DFT (PBEsol) predicts that CdTi [No. 129] ((001) biaxial strain, ε∥ = +3%, ε⊥ = 0) has a density of states within about 0.2 eV of the Fermi level of 0.705 states/eV per atom, a mean Fermi velocity of 3.138 10⁵ m/s, a Drude plasma energy (mean over directions) of 3.964 eV, a Drude plasma energy (in the basal plane) of 4.085 eV, a Drude plasma energy (along c) of 3.710 eV and a resistivity times mean free path, ρλ (mean over directions) of 15.40 10⁻¹⁶ Ω m².
DFT (PBE) gives WC-type tantalum(III) nitride (3 GPa) a density of states within about 0.2 eV of the Fermi level of 0.034 states/eV per atom.
optB86b-vdW predicts that Ga2Zn3 [No. 166] (same cell size and shape as Li3Ga2) has a density of states within about 0.2 eV of the Fermi level of 0.305 states/eV per atom.
r2SCAN meta-GGA predicts that Ga2Au [No. 225] (+3% [001] uniaxial strain) has a density of states within about 0.2 eV of the Fermi level of 0.294 states/eV per atom, a mean Fermi velocity of 11.46 10⁵ m/s, a Drude plasma energy (mean over directions) of 7.787 eV, a Drude plasma energy (in the basal plane) of 7.629 eV, a Drude plasma energy (along c) of 8.094 eV and a resistivity times mean free path, ρλ (mean over directions) of 10.38 10⁻¹⁶ Ω m².
revPBE gives Pt2AgRu [No. 156] a density of states within about 0.2 eV of the Fermi level of 1.142 states/eV per atom and a mean Fermi velocity of 3.221 10⁵ m/s.
DFT-LDA predicts that diamond-cubic Ge [Fd-3m] (at 0.5 GPa) (remark: doubtful) has a density of states within about 0.2 eV of the Fermi level of 0.021 states/eV per atom.
r2SCAN meta-GGA predicts that rock-salt ScAs [Fm-3m] has a density of states within about 0.2 eV of the Fermi level of 0.108 states/eV per atom, a shear modulus (Hill average) of 61.77 GPa, a Young's modulus (Hill average) of 151.5 GPa, an elastic constant C11 of 205.4 GPa, an elastic constant C12 of 35.50 GPa and an elastic constant C44 of 49.79 GPa.
DFT (PBEsol) predicts that In [I4/mmm] (+4.5% shear strain between [001] and [100]) has a density of states within about 0.2 eV of the Fermi level of 0.435 states/eV per atom, a mean Fermi velocity of 15.01 10⁵ m/s, an energy relative to the unstrained cell of 1.673 meV/atom and a shear stress of 0.514 GPa.